First-principles data

## Zn3GaAlO6 (space group R3m)
r2SCAN+D4 results
average electron effective mass: 0.27 m0

## TaNb2W2Mo (space group Cmmm)
DFT (r2SCAN) results
lattice parameter a: 3.225 Å
unit cell dimension b: 4.588 Å
c-axis lattice parameter: 13.57 Å
density ρ: 13.74 g cm⁻³
average nearest-neighbor distance ⟨d_NN⟩: 2.772 Å